DFT results

Q: What does HSE06+D3(BJ) give for Ta₃NbMoS₁₀ (tantalum niobium molybdenum sulfide) (Cm) (remark: doubtful: the average over energy may be far from the value at the Fermi level itself, and can even change the other way)?
A: The density of electronic states g(E) within roughly 0.4 eV on either side of the Fermi level is 0.438 states/eV per atom.